[ωB97M-V/SMD//B3LYP-D4] the first transition state in the aqueous cleavage of the Si-Ge bond of SiH2(GeH3)-GeH3 (a cluster model of SiGe) by F⁻, 2 further explicit waters, etchant at 1 mol/L, associative path; at this point: Si-F forms: Wiberg bond index (WBI) for the Si-Ge bond to the departing group = 0.98, charge of the central Si in Knizia's intrinsic atomic orbital scheme = 0.42 e, q_IAO(leaving Ge) = 0.22 e, Wiberg index of the developing Si···F bond = 0.11
[ωB97M-V/SMD//B3LYP-D4] the first transition state in the aqueous cleavage of the Si-Ge bond of Si(OH)3-GeH3 (a cluster model of SiGe) by F⁻ with NH4⁺, 3 further explicit waters, etchant at 1 mol/L, its parts already together, associative path; at this point: Si-F forms: Wiberg bond index (WBI) for the Si-Ge bond to the departing group = 0.88, charge of the central Si in Knizia's intrinsic atomic orbital scheme = 1.57 e, q_IAO(leaving Ge) = 0.14 e, Wiberg index of the developing Si···F bond = 0.20
[ωB97M-V/SMD//B3LYP-D4] the first transition state in the aqueous oxidation of the Si-Ge bond of SiF3-Ge(GeH3)3 (a cluster model of SiGe) by peracetic acid, 3 further explicit waters, etchant at 1 mol/L, multistep oxidation; at this point: Si-O forms and H transfer: Wiberg bond index (WBI) for the Si-Ge bond to the departing group = 0.90, charge of the central Si in Knizia's intrinsic atomic orbital scheme = 1.68 e, q_IAO(leaving Ge) = -0.22 e, Wiberg index of the developing Si···O bond = 0.29
[ωB97M-V/SMD//B3LYP-D4] second TS in the Si-Ge bond-breaking reaction of the SiGe model cluster SiH2(GeH3)-GeH3 with OH⁻(aq), 6 further explicit waters, etchant at 1 mol/L, associative path; at this point: Si-Ge breaks: Wiberg bond index (WBI) for the Si-Ge bond to the departing group = 0.72, charge of the central Si in Knizia's intrinsic atomic orbital scheme = 0.66 e, q_IAO(leaving Ge) = 0.00 e
[ωB97M-V/SMD//B3LYP-D4] second TS in the Si-Ge bond-breaking reaction of the SiGe model cluster Si(OH)3-Ge(SiH3)3 with OH⁻(aq), 3 further explicit waters, etchant at 1 mol/L, associative path; at this point: Si-Ge breaks: Wiberg bond index (WBI) for the Si-Ge bond to the departing group = 0.43, charge of the central Si in Knizia's intrinsic atomic orbital scheme = 1.77 e, q_IAO(leaving Ge) = -0.48 e
[ωB97M-V/SMD//B3LYP-D4] reaction intermediate for oxidation of the Si-Ge bond in Si(GeH3)(OH)2-GeH3 (SiGe cluster) by aqueous H2O2, 2 further explicit waters, etchant at 1 mol/L, multistep oxidation; at this point: adduct: Wiberg bond index (WBI) for the Si-Ge bond to the departing group = 0.78, charge of the central Si in Knizia's intrinsic atomic orbital scheme = 1.21 e, q_IAO(leaving Ge) = 0.09 e
[ωB97M-V/SMD//B3LYP-D4] transition state 1 of the Si(OH)3-GeH3 + NH2O⁻ reaction in water (Si–Ge scission, cluster model of SiGe), 3 further explicit waters, etchant at 1 mol/L, associative path; at this point: Si-O forms: Wiberg bond index (WBI) for the Si-Ge bond to the departing group = 0.84, charge of the central Si in Knizia's intrinsic atomic orbital scheme = 1.57 e, q_IAO(leaving Ge) = 0.09 e, Wiberg index of the developing Si···O bond = 0.23
[ωB97M-V/SMD//B3LYP-D4] first intermediate on the OH⁻ route, with N(CH3)4⁺, for aqueous cleavage of the Si–Ge bond of SiH2(OH)–GeH3 (cluster model of SiGe), 3 further explicit waters, etchant at 1 mol/L, its parts already together, associative path; at this point: adduct: Wiberg bond index (WBI) for the Si-Ge bond to the departing group = 0.62, charge of the central Si in Knizia's intrinsic atomic orbital scheme = 1.12 e, q_IAO(leaving Ge) = -0.11 e
[ωB97M-V/SMD//B3LYP-D4] the first transition state in the aqueous oxidation of the Si-Ge bond of SiH(GeH3)(OH)-GeH3 (a cluster model of SiGe) by H2SO5, 3 further explicit waters, etchant at 1 mol/L, its parts already together, multistep oxidation; at this point: Si-O forms and H transfer: Wiberg bond index (WBI) for the Si-Ge bond to the departing group = 0.98, charge of the central Si in Knizia's intrinsic atomic orbital scheme = 0.71 e, q_IAO(leaving Ge) = 0.23 e
[ωB97M-V/SMD//B3LYP-D4] first transition structure for solution-phase (water) oxidation of the Si–Ge linkage of SiH2(GeH3)–GeH3, a cluster model of SiGe, by HO2⁻, 6 further explicit waters, etchant at 1 mol/L, multistep oxidation; at this point: Si-O forms: Wiberg bond index (WBI) for the Si-Ge bond to the departing group = 0.99, charge of the central Si in Knizia's intrinsic atomic orbital scheme = 0.35 e, q_IAO(leaving Ge) = 0.22 e, Wiberg index of the developing Si···O bond = 0.14